First-principles data

BN (No. 187), nanosheet, 4 layers by rev-vdW-DF2 (remark: doubtful) => electron affinity 1.75 eV; vs measured: BN (cubic, F-43m): electron affinity = -0.3 eV
HgSO<sub>4</sub> (No. 31), (100)-oriented surface, 16.4 Å film by HSEsol => electron affinity 5.63 eV